a learned potential, at 300 K with vibrations, on a structure that the potential relaxed and DFT didn't run on Zn₂V₃IO₁₂ [P2₁, no. 4] finished: volume at 300 K from a machine-learned potential including vibrational effects = 10.96 Å3/atom
a learned potential, at 300 K with vibrations, on a structure that the potential relaxed and DFT didn't run on MgNb₂Ni₃P₃ [Pnma, no. 62] finished: volume at 300 K from a machine-learned potential including vibrational effects = 13.02 Å3/atom